First-principles data

formula & space group & method & remark & mixing enthalpy with respect to P4/mmm BaSrTi$_{2}$O$_{6}$ and P4/mmm BaSrHf$_{2}$O$_{6}$ [meV per atom] \\
\hline
orthorhombic BaSrHfTiO$_{6}$ & Pmmm, No. 47 & DFT (PBEsol) & doubtful: the cell and its end members may not have kept one structure & 10.97 \\